First-principles data

Formula  Symmetry  System  Theory  Remark  Result
Pd2PbBi  Cmc21  r2SCAN structure, axes b < a < c  r²SCAN  -  Sharvin conductance per unit area through the (111) plane 0.388 ×10¹⁵ S/m²
Pd2MgCa2  Immm  r²SCAN geometry, a < b < c setting  HSE  -  Sharvin conductance per unit area through the (111) plane 0.551 ×10¹⁵ S/m²
CsCl-type AuY  -  after r2SCAN structural relaxation  r2SCAN+SOC  -  Sharvin conductance per unit area through the (001) plane 0.513 ×10¹⁵ S/m²; Sharvin conductance per unit area through the (110) plane 0.559 ×10¹⁵ S/m²; Sharvin conductance per unit area through the (111) plane 0.581 ×10¹⁵ S/m²
Mo6AgSe8 Chevrel phase  -  after r2SCAN structural relaxation  r2SCAN+SOC  -  Sharvin conductance per unit area through the (0001) plane 0.191 ×10¹⁵ S/m²; Sharvin conductance per unit area through the (10-10) plane 0.179 ×10¹⁵ S/m²; Sharvin conductance per unit area through the (11-20) plane 0.175 ×10¹⁵ S/m²; Sharvin conductance per unit area through the (10-11) plane 0.179 ×10¹⁵ S/m²
In2IrSr  Cmcm  r2SCAN-relaxed structure, a < c < b  GGA-PBEsol  -  Sharvin conductance per unit area through the (111) plane 0.484 ×10¹⁵ S/m²
CuS2  Pnnm  -  GGA-PBEsol  not checked against measurements  Sharvin conductance per unit area through the (111) plane 0.638 ×10¹⁵ S/m²; ⟨G/A⟩ in the ballistic limit, averaged over all plane normals 0.632 ×10¹⁵ S/m²
Rh6Ti2B  Fm-3m  after r2SCAN structural relaxation  r²SCAN  -  Sharvin conductance per unit area through the (001) plane 0.680 ×10¹⁵ S/m²; Sharvin conductance per unit area through the (110) plane 0.676 ×10¹⁵ S/m²; Sharvin conductance per unit area through the (111) plane 0.701 ×10¹⁵ S/m²
Ga-I  -  r2SCAN-relaxed structure, a < c < b  HSE  -  Sharvin conductance per unit area through the (111) plane 0.442 ×10¹⁵ S/m²
V3B4  Immm  r²SCAN geometry, a < b < c setting  LAK  -  Sharvin conductance per unit area through the (001) plane 0.716 ×10¹⁵ S/m²; Sharvin conductance per unit area through the (100) plane 0.888 ×10¹⁵ S/m²; Sharvin conductance per unit area through the (010) plane 0.785 ×10¹⁵ S/m²; Sharvin conductance per unit area through the (110) plane 0.797 ×10¹⁵ S/m²; Sharvin conductance per unit area through the (101) plane 0.881 ×10¹⁵ S/m²; Sharvin conductance per unit area through the (011) plane 0.781 ×10¹⁵ S/m²
Tl9Pd13  P-3m1  after r2SCAN structural relaxation  LAK  -  Sharvin conductance per unit area through the (0001) plane 0.284 ×10¹⁵ S/m²; Sharvin conductance per unit area through the (10-10) plane 0.271 ×10¹⁵ S/m²; Sharvin conductance per unit area through the (11-20) plane 0.268 ×10¹⁵ S/m²; Sharvin conductance per unit area through the (10-11) plane 0.285 ×10¹⁵ S/m²
IrScGe  Pnma  r²SCAN geometry, b < a < c setting  r²SCAN  -  Sharvin conductance per unit area through the (111) plane 0.166 ×10¹⁵ S/m²
LiNi2Sn  Fm-3m  -  r2SCAN+SOC  not checked against measurements; the lattice has imaginary phonons at 295 K in one or more functionals  Sharvin conductance per unit area through the (001) plane 0.998 ×10¹⁵ S/m²; Sharvin conductance per unit area through the (110) plane 1.01 ×10¹⁵ S/m²; Sharvin conductance per unit area through the (111) plane 1.04 ×10¹⁵ S/m²; ⟨G/A⟩ in the ballistic limit, averaged over all plane normals 1.02 ×10¹⁵ S/m²
C49-TiSi2  -  -  RPBE  not checked against measurements  Sharvin conductance per unit area through the (001) plane 0.357 ×10¹⁵ S/m²; Sharvin conductance per unit area through the (100) plane 0.346 ×10¹⁵ S/m²; Sharvin conductance per unit area through the (010) plane 0.215 ×10¹⁵ S/m²; Sharvin conductance per unit area through the (110) plane 0.341 ×10¹⁵ S/m²; Sharvin conductance per unit area through the (101) plane 0.362 ×10¹⁵ S/m²; Sharvin conductance per unit area through the (011) plane 0.352 ×10¹⁵ S/m²
CaNi2P2  I4/mmm  -  r2SCAN+SOC  not checked against measurements  Sharvin conductance per unit area through the (001) plane 0.663 ×10¹⁵ S/m²; Sharvin conductance per unit area through the (100) plane 0.570 ×10¹⁵ S/m²; Sharvin conductance per unit area through the (110) plane 0.568 ×10¹⁵ S/m²; Sharvin conductance per unit area through the (101) plane 0.591 ×10¹⁵ S/m²; Sharvin conductance per unit area through the (111) plane 0.573 ×10¹⁵ S/m²; ⟨G/A⟩ in the ballistic limit, averaged over all plane normals 0.609 ×10¹⁵ S/m²
KC8  Fddd  r²SCAN geometry, a < b < c setting  GGA-PBEsol  -  Sharvin conductance per unit area through the (111) plane 0.463 ×10¹⁵ S/m²
B2 AlIr  Pm-3m  after r2SCAN structural relaxation  LAK  -  Sharvin conductance per unit area through the (001) plane 0.292 ×10¹⁵ S/m²; Sharvin conductance per unit area through the (110) plane 0.282 ×10¹⁵ S/m²; Sharvin conductance per unit area through the (111) plane 0.282 ×10¹⁵ S/m²
AlPdLu  P-62m  after r2SCAN structural relaxation  r²SCAN  -  Sharvin conductance per unit area through the (0001) plane 0.740 ×10¹⁵ S/m²; Sharvin conductance per unit area through the (10-10) plane 0.435 ×10¹⁵ S/m²; Sharvin conductance per unit area through the (11-20) plane 0.441 ×10¹⁵ S/m²; Sharvin conductance per unit area through the (10-11) plane 0.736 ×10¹⁵ S/m²
Pd2Ca2Ge  Fdd2  at the r2SCAN equilibrium geometry, lattice constants ordered c < a < b  r2SCAN+SOC  -  Sharvin conductance per unit area through the (001) plane 0.0773 ×10¹⁵ S/m²; Sharvin conductance per unit area through the (100) plane 0.141 ×10¹⁵ S/m²; Sharvin conductance per unit area through the (010) plane 0.163 ×10¹⁵ S/m²; Sharvin conductance per unit area through the (110) plane 0.153 ×10¹⁵ S/m²; Sharvin conductance per unit area through the (101) plane 0.0968 ×10¹⁵ S/m²; Sharvin conductance per unit area through the (011) plane 0.0930 ×10¹⁵ S/m²
MoPt2  Immm  -  HSE  not checked against measurements; the lattice has imaginary phonons at 295 K in one or more functionals  Sharvin conductance per unit area through the (001) plane 0.571 ×10¹⁵ S/m²; Sharvin conductance per unit area through the (100) plane 1.20 ×10¹⁵ S/m²; Sharvin conductance per unit area through the (010) plane 0.760 ×10¹⁵ S/m²; Sharvin conductance per unit area through the (110) plane 1.07 ×10¹⁵ S/m²; Sharvin conductance per unit area through the (101) plane 1.16 ×10¹⁵ S/m²; Sharvin conductance per unit area through the (011) plane 0.722 ×10¹⁵ S/m²
Nb2CP  P63/mmc  r2SCAN structure  r2SCAN+SOC  -  Sharvin conductance per unit area through the (0001) plane 0.623 ×10¹⁵ S/m²; Sharvin conductance per unit area through the (10-10) plane 0.587 ×10¹⁵ S/m²; Sharvin conductance per unit area through the (11-20) plane 0.580 ×10¹⁵ S/m²; Sharvin conductance per unit area through the (10-11) plane 0.590 ×10¹⁵ S/m²
PdMgCa  Pnma  r²SCAN geometry, b < a < c setting  HSE  -  Sharvin conductance per unit area through the (001) plane 0.429 ×10¹⁵ S/m²; Sharvin conductance per unit area through the (100) plane 0.461 ×10¹⁵ S/m²; Sharvin conductance per unit area through the (010) plane 0.476 ×10¹⁵ S/m²; Sharvin conductance per unit area through the (110) plane 0.511 ×10¹⁵ S/m²; Sharvin conductance per unit area through the (101) plane 0.448 ×10¹⁵ S/m²; Sharvin conductance per unit area through the (011) plane 0.485 ×10¹⁵ S/m²
hexagonal RuHfP  -  after r2SCAN structural relaxation  GGA-PBEsol  -  Sharvin conductance per unit area through the (0001) plane 0.739 ×10¹⁵ S/m²; Sharvin conductance per unit area through the (10-10) plane 0.281 ×10¹⁵ S/m²; Sharvin conductance per unit area through the (11-20) plane 0.281 ×10¹⁵ S/m²; Sharvin conductance per unit area through the (10-11) plane 0.641 ×10¹⁵ S/m²
IrTa  Pmma  structure optimized with r2SCAN, axes chosen so that a > c > b  GGA-PBEsol  -  Sharvin conductance per unit area through the (111) plane 0.965 ×10¹⁵ S/m²
RuSc3C4  Immm  r²SCAN geometry, a < b < c setting  HSE  the lattice has imaginary phonons at 295 K in one or more functionals  Sharvin conductance per unit area through the (111) plane 0.336 ×10¹⁵ S/m²